Simulation summary

compound	case	theory	remark	result
N dangling bond (back-bonded to two Si) near the SiO₂/Si₃N₄ interface	4.9 Å into the amorphous Si3N4 from interface 1, total charge 0, reaction: N-H → bare N + H on a nearby anion	HSE06 + transition-state theory with a kT/h prefactor	one path at one site in one model; not checked against measurements	log10(kf/s⁻¹) with zero-point energy correction at 125 °C -11.9; log10(kf/s⁻¹) with zero-point energy correction at 400 °C -1.5; zero-point-corrected log10 of the reverse reaction rate in s⁻¹ at 125 °C 10.0; zero-point-corrected log10 of the reverse reaction rate in s⁻¹ at 400 °C 11.4
4H-silicon carbide	P-vacancy pair (PSi–VC), 4H polytype, charge 0, spin 1/2, on the quasi-cubic site of C and the quasi-cubic site of Si, about Cs symmetry, nucleus: Si with 3 C at 1.89 Å, with the most spin	HSE	-	Voronoi spin population of the atom 0.393 electrons; s contribution to the site's PAW-sphere spin magnetisation 0.050 electrons; atomic p spin population ρp (PAW sphere) 0.149 electrons; atomic d spin population ρd (PAW sphere) 0.001 electrons
isolated Mg⁰–Ar⁰ atom pair	lowest electronic state found, the interaction energy over the bare nuclei's repulsion	scalar-relativistic r2SCAN	not checked against measurements	screening function at an interatomic distance of 1.5 Å 0.00536; screening function at an interatomic distance of 1.6 Å 0.00398; screening function at an interatomic distance of 1.8 Å 0.00226; screening function at an interatomic distance of 2 Å 0.00138; screening function at an interatomic distance of 2.2 Å 0.000898; screening function at an interatomic distance of 2.4 Å 0.000616
clean C54 TiSi₂(001) surface	surface Ti atom (bonded to 8 Si, and to Cl of the adsorbate; level with the adsorbate-free surface's top heavy atom; one of 2 alike) beside reacted TaCl5 (split into Cl4Ta (on Si and Ti) and Cl (on Ti)), coverage 0.64 per nm²	r2SCAN on r2SCAN+rVV10 geometries	the thin slab distorts; the surface is metastable, as it has a lower form; other products may be lower	net Bader charge of the titanium atom in the ground state 1.28 e; q_Bader(Ti) with the core hole (hole charge included) 0.89 e; initial-state Ti 2p3/2 CLS range over like atoms (max − min) 0.29 eV
bare Si(100), with buckled dimers (p(2×2))	C atom (bonded to 2 H, and to 2 Si of the surface) of intact adsorbed CH2, coverage 0.85 per nm²	HSE06 ΔSCF on r2SCAN+rVV10 geometries	not checked against measurements	ΔEB(C 1s) relative to C bound to 4 H in CH₄(g) -2.24 eV
NO adsorbed on bare Rh(111)	coverage 1.01 per nm², intact	rev-vdW-DF2	-	shortest N-Rh bond length between adsorbate and surface 2.02 angstrom
amorphous SiO2 with 4.1 OH per nm²	RuO4 adsorbed on a full inhibitor layer of butanoic acid (bound by nPrCOOH + OH* → C4H7O2* + H2O; 3.4 per nm²), less one molecule per cell,, 1.45 nm² cell	transition-state theory on rev-vdW-DF2//r2SCAN+rVV10	not checked against measurements; one patch of a glass that a learned potential made; the slab has a lower form; with estimated vibrations	Arrhenius activation energy for molecular desorption (250 °C) 0.27 eV; log10 of the first-order rate constant for molecular desorption in s⁻¹ at 150 °C 12.1; log10 of the first-order rate constant for molecular desorption in s⁻¹ at 250 °C 12.8
bare Ir(111)	surface Ir atom (bonded to 9 Ir, and to F of the adsorbate; level with the adsorbate-free surface's top heavy atom; one of 3 alike) beside intact adsorbed MoF6, coverage 0.98 per nm²	r2SCAN ΔSCF on r2SCAN+rVV10 geometries	its lab check passed, but had no case like this; partly dissociated, with a bond stretched by over 18%	binding energy Eb of the iridium 4f7/2 level with respect to the Fermi energy after calibration to one experimental line 60.70 eV; ΔBE(Ir 4f7/2) vs. the substrate peak -0.11 eV; initial-state term of ΔEB(Ir 4f7/2) relative to the substrate line -0.13 eV; Ir 4f7/2 XPS shift due to final-state effects, measured from the substrate's own peak 0.02 eV